Simulation summary

Sc2Pd3ZnSi4 (P-4m2, No. 115)
functional: GGA-PBEsol
density of states within about 0.2 eV of the Fermi level: 0.309 states/eV per atom
shear modulus (Hill average): 52.26 GPa
Young's modulus (Hill average): 139.4 GPa
elastic constant C11: 181.3 GPa
elastic constant C12: 106.6 GPa
elastic constant C13: 115.4 GPa

CrRuBr6 (C2/m)
functional: rev-vdW-DF2
density of states within about 0.2 eV of the Fermi level: 0.651 states/eV per atom
spin polarisation near the Fermi level: -42.06 %
largest spin moment on one atom: 3.084 μB

SbB2NAs2 (Imm2, No. 44), pressure: 3 GPa
functional: rev-vdW-DF2
density of states within about 0.2 eV of the Fermi level: 0.250 states/eV per atom

LiSc2Ni (P4/mmm, No. 123), using the MgSc2Ni cell parameters
functional: r²SCAN
density of states within about 0.2 eV of the Fermi level: 0.791 states/eV per atom
mean Fermi velocity: 3.163 10⁵ m/s

PdIn2F5 (P4/mmm), +2% biaxial strain in the (001) plane, other dimensions held
functional: AM05
density of states within about 0.2 eV of the Fermi level: 0.065 states/eV per atom

CsCl-type PbS, pressure: 6 GPa
functional: r²SCAN
remark: doubtful
density of states within about 0.2 eV of the Fermi level: 0.290 states/eV per atom

K2ZrTaO6 (Fm-3m, No. 225), (001) biaxial strain, ε = +1.5%
functional: GGA-PBEsol
density of states within about 0.2 eV of the Fermi level: 0.529 states/eV per atom
energy relative to the unstrained cell: 7.003 meV/atom
mean in-plane stress, positive in tension: 5.631 GPa

GeSeTe, sheet, on the lattice of PtSeTe
functional: DFT-LDA
remark: doubtful: a control may not isolate what it is meant to, or may not be quite as described
density of states within about 0.2 eV of the Fermi level: 0.796 states/eV per atom